Simulation summary

vdW-DF2 predicts that Sn substituting for Nb in Nb3Te4 (P63/m) (1 in 12) (remark: doubtful: it includes the strain energy of another functional's geometry) has a substitution energy E_sub of 1.49 eV. rMS-RPBEl gives a Si_Ga center (4-fold site) in Ca-Ag-Ga-Al compound Ca2AgGa3Al4 (C222) (sublattice concentration 1/9) (remark: doubtful: it includes the strain energy of another functional's geometry) a substitution energy E_sub of 0.37 eV.